Calculated properties

Within DFT (r2SCAN), a nearest-neighbor As_Ga–O_As pair in zinc-blende GaAs (F-43m) (charge +1, atom: Ga with 1 O at 2.00 Å and 3 As at 2.44 to 2.51 Å, 2.0 Å from the defect) is found to have a Bader charge of Ga (ground state) of 0.92 e and a change in the Bader charge of Ga (from the perfect crystal) of 0.25 e.
The Co_W defect in 2H-WS₂ (P6₃/mmc) (Δμi = 0 for all elements, relative to the elemental phases) was studied in hybrid DFT (HSE06) (remark: a hybrid suits this metal reservoir poorly; not checked against measurements), where its formation energy with Fermi level in mid gap equals 3.72 eV, its most stable charge with Fermi level in mid gap equals -1 e, its formation energy with Fermi level at valence band top (charge 0) equals 4.02 eV, its formation energy with Fermi level at valence band top (charge -1) equals 4.52 eV and its formation energy with Fermi level at valence band top (charge -2) equals 5.54 eV.
Within PBEsol on r²SCAN+rVV10 geometries, a shorted capacitor of polar (Pca21) Hf0.5Zr0.5O2 (001) between Ti-ended TiN(111) electrodes (8 cation planes thick, ordered alloy, rock-salt TiN strained to fit the film, abrupt single-domain model, polarization counted from cubic fluorite, with 1/2 O added for each outermost cation at its top interface, at the top electrode) (remark: the same calculation in r2SCAN+rVV10 missed its lab check; includes any change in the interface's bonding) is found to have a change in the electron barrier on polarization switching (pointing away from the electrode minus toward it) of 0.17 eV.
Within ωB97M-V without VV10//ωB97X-D3(BJ), gaseous PMe2(NHMe) (name: dimethyl(methylamino)phosphine) is found to have a dipole moment of 1.47 D.
antipolar orthorhombic (Pbca) Hf0.5Zr0.5O2 with Ge on 25% of the cation sites (stress-free, one quasi-random Hf12Zr12Ge8O64 cell) was studied in r²SCAN+rVV10 (remark: not checked against measurements; the monoclinic phase is strongly distorted), where its energy relative to the monoclinic phase equals 128.4 meV per formula unit.
Within rev-vdW-DF2, cyclo[C(CCH2)CHCHCHCH] adsorbed on Ni-terminated δ-Ni2Si(100) (axes b < a < c) is found to have a zero-point energy change on adsorption of 0.02 eV, a net Bader charge on the adsorbate of -0.57 e, a work function change on adsorption (one adsorbate per 1.05 nm²) of -0.55 eV and a highest harmonic wavenumber of the adsorbate of 3129 cm-1.
the aqueous cleavage of the Sn-O bond of Sn(OH)3-OGa(OH)2(H2O) (a cluster model of an oxide of In, Ga, Zn or Sn, such as IGZO or ITO) by H3PO4 (3 added explicit waters, c(etchant) = 1 mol/L, via initial addition of the new group to the metal) was studied in PBE0-D3(BJ)/SMD//B3LYP-D4 (remark: this method missed its lab check; rough, as its top isn't a saddle; the metal has fewer neighbors than in many solids, so may react far more easily than its film; the metal may hold too few waters; ωB97M-V's barriers on metals are below measured ones; forms with a further bridge, which can be much lower, were left out), where its Gibbs energy barrier at 25 °C (largest rise from the reactants or any minimum reached first) equals 48.6 kJ/mol and its log10 of the Eyring rate per bond in s⁻¹ (25 °C, 1 mol/L of etchant) equals 4.3.
The reaction O-MoCl3(OH)* + H2O → O-MoCl2(OH)2* + HCl (co-reactant's ligand exchange; following O-H* + MoCl5 → O-MoCl4* + HCl and then O-MoCl4* + H2O → O-MoCl3(OH)* + HCl; the grafted Mo is bonded to one O of the surface) on SiO₂(101) surface (α-cristobalite) bearing 4.9 OH/nm² as single silanols (lateral cell area of 1.63 nm²) was studied in transition-state theory on r²SCAN+rVV10 (remark: this method missed its lab check on barriers; the products lie above the transition state), where its log10 of the rate of crossing the barrier in s⁻¹ (from the gas at 1 Torr, per free site, 300 °C) equals 3.5, its log10 of the rate of crossing the barrier in s⁻¹ (from the gas at 1 Torr, per free site, 400 °C) equals 3.1, its log10 of the rate constant of crossing the barrier in s⁻¹ (from the adsorbed state, 100 °C) equals 1.6, its log10 of the rate constant of crossing the barrier in s⁻¹ (from the adsorbed state, 200 °C) equals 3.7, its log10 of the rate constant of crossing the barrier in s⁻¹ (from the adsorbed state, 300 °C) equals 5.1 and its log10 of the rate constant of crossing the barrier in s⁻¹ (from the adsorbed state, 400 °C) equals 6.1.